| compound | space group | system | theory | density of states within about 0.2 eV of the Fermi energy [states/eV per atom] | spin polarisation of the electronic states near the Fermi level [%] | largest single-site spin moment (m_max) [Bohr magnetons] | strain energy [meV per atom] | avg. in-plane stress (+ = tension) [GPa] |
|---|---|---|---|---|---|---|---|---|
| SnV2S5Te | P3m1 | +1.5% equibiaxial strain in (0001) | vdW-DF2 | 0.338 | 44.49 | 1.233 | 4.351 | 2.017 |